Simulation summary

tetragonal Na2InGaTe4 [I-42m], (301) face by r2SCAN+rVV10 → surface energy γ 0.37 J/m²